Q: What does HSE06 + SOC give for electrons in CaAl2Ge2O8 (space group P-3)?
A: The thermopower S with 1e+18 carriers/cm³ at 600 K is -478 uV/K, the thermopower S with 1e+19 carriers/cm³ at 600 K is -283 uV/K and the thermopower S with 1e+20 carriers/cm³ at 600 K is -113 uV/K.

Task: estimate the HSE06 + SOC result for free holes in Na5Zr2F13 (space group C2/m, #12) (remark: The holes are so heavy that they may hop rather than move in bands, which the calculation assumes).
Answer: thermopower S with 1e+18 carriers/cm³ at 600 K 824 uV/K, thermopower S with 1e+19 carriers/cm³ at 600 K 626 uV/K, thermopower S with 1e+20 carriers/cm³ at 600 K 428 uV/K and thermopower S with 1e+21 carriers/cm³ at 600 K 227 uV/K